Calculated properties

Calculations on hexagonal CaPd$_4$Al$_6$ (P-6m2, #187) with DFT-r2SCAN yield an average Bader charge of Ca of 1.42 e, an average Bader charge of Pd of -2.68 e and an average Bader charge of Al of 1.55 e.